formula, space group, system, theory, "S (undoped, T = 900 K) [uV/K]"
cubic La₃Au₃Bi₂Sb₂, I2₁3, "temperature: 900, bands: hse06", "Boltzmann transport at a constant relaxation time (r2SCAN's bands fitted to HSE06's, without spin-orbit coupling)", -348